Simulation summary

Q: What does DFT (PBE) give for KNbS₃ (R3m, rhombohedral) (remark: without LO-TO splitting)?
A: The top zone-centre optical mode is 391 cm-1.

Task: estimate the MACE-MPA-0 (machine-learned potential) result for SnCSi₂O₈ (C2, monoclinic) (remark: without LO-TO splitting).
Answer: top zone-centre optical mode 1108 cm-1